DFT results

* Al3PtY (space group P21/m, No. 11): r2SCAN meta-GGA Y 4d contribution to N(E_F) in states per eV per Y atom 0.67, Pt 5d contribution to N(E_F) in states per eV per Pt atom 0.16, Al 3p contribution to N(E_F) in states per eV per Al atom 0.24